At the DFT-r2SCAN level, the chlorine-on-oxygen substitutional defect in InGaZnO4 (amorphous) (where the host O had one 1.82 Å bond to Ga and two bonds to In of 2.10 and 2.11 Å) (remark: a learned potential made the glass; not checked against measurements; one site in one model) shows a Fermi level, counted upwards from the conduction band minimum, at which the ion takes two electrons and parts into a neutral O vacancy and a distant ion (charge +1) of 0.95 eV.
At the DFT-HSE06 level, F occupying the oxygen site in amorphous 4:2:3 In-Ga-Zn oxide (O site with Zn–O = 2.08 Å and In–O = 2.11, 2.18, 2.21 Å before defect formation) (remark: a learned potential made the glass; not checked against measurements; one site in one model) shows a Fermi level, counted upwards from the conduction band minimum, at which the ion takes two electrons and parts into a neutral O vacancy and a distant ion (charge +1) of 0.62 eV.
At the HSE06 (relaxed in HSE06) level, Cl occupying the oxygen site in amorphous 1:1:4 In-Ga-Zn oxide (on a fourfold-coordinated O site with Zn (1.97, 1.97 Å) and In (2.08, 2.48 Å) neighbors in the defect-free host) (remark: a learned potential made the glass; not checked against measurements; one site in one model; includes a lasting rearrangement of the glass) shows a Fermi level, counted upwards from the conduction band minimum, at which the ion takes two electrons and parts into a neutral O vacancy and a distant ion (charge +1) of 0.31 eV.
According to DD-PBE0, fluorine substituting for oxygen in amorphous gallium zinc oxide with Ga:Zn = 1:2 (O site, first-shell Zn at 1.95, 1.97, 2.00 and 2.02 Å in the undefected cell) (remark: a learned potential made the glass; not checked against measurements; one site in one model; includes a lasting rearrangement of the glass) has a Fermi level, counted upwards from the conduction band minimum, at which the ion takes two electrons and parts into a neutral O vacancy and a distant ion (charge +1) of 0.40 eV.